Calculated properties

At the r2SCAN+rVV10 level, tetragonal AgInGeS4 (I-4) shows a bulk modulus K of 40 GPa.

According to r2SCAN, monoclinic ZrCr5P3 (P21/m) has a bulk modulus K of 113 GPa.

At the PBEsol level, orthorhombic Th5AsSe4 (Immm) shows a bulk modulus K of 112 GPa.

At the r2SCAN level, triclinic Cu16NiGa15Se24S8 (P1) shows a bulk modulus K of 74 GPa.

At the r2SCAN+U level, β-oxovanadium(IV) sulfate (Pnma) shows a bulk modulus K of 63 GPa.

At the r2SCAN+rVV10 level, orthorhombic zinc silicon nitride shows a bulk modulus K of 218 GPa.

According to r2SCAN, monoclinic Mn9Co8NiAl18 (C2/m) has a bulk modulus K of 112 GPa.

At the r2SCAN+rVV10 level, orthorhombic V3SiN (Cmcm) shows a bulk modulus K of 242 GPa.

At the r2SCAN+rVV10 level, triclinic Bi24OsAs7S48 (P1) shows a bulk modulus K of 27 GPa.

At the r2SCAN+rVV10 level, monoclinic Y5Te7 (C2/m) shows a bulk modulus K of 39 GPa.

At the r2SCAN level, Gd2MgPtO6 (P21/c) shows a bulk modulus K of 177 GPa.

According to r2SCAN, tetragonal CuBe2GaS4 (I-4) has a bulk modulus K of 93 GPa.

According to r2SCAN, orthorhombic Ba2Zn3Ge5 (Ibam) has a bulk modulus K of 58 GPa.

According to PBEsol, rhombohedral Ca2Ni3Rh (R-3m) has a bulk modulus K of 115 GPa.

At the r2SCAN level, Li2Rh3B2 (Pbam) shows a bulk modulus K of 172 GPa.

At the r2SCAN+rVV10 level, orthorhombic La2InTe (Cmcm) shows a bulk modulus K of 56 GPa.

At the r2SCAN+rVV10 level, MgIn2Te4 (I-4) shows a bulk modulus K of 28 GPa.

At the r2SCAN+rVV10 level, monoclinic KCuTe2 (P21/c) shows a bulk modulus K of 23 GPa.

At the r2SCAN level, orthorhombic TiCo2B4 (Immm) shows a bulk modulus K of 287 GPa.

According to r2SCAN, hexagonal Ta3Te4 (P63/m) has a bulk modulus K of 66 GPa.

According to PBEsol, trigonal PrAl2Si2 (P-3m1) has a bulk modulus K of 80 GPa.

According to r2SCAN+U, monoclinic Cu16ScIn7O32 (C2) has a bulk modulus K of 176 GPa.

At the r2SCAN+rVV10 level, Cr2SiO8 (P-3) shows a bulk modulus K of 33 GPa.

According to r2SCAN, rhombohedral TaNb2C2 (R-3m) has a bulk modulus K of 264 GPa.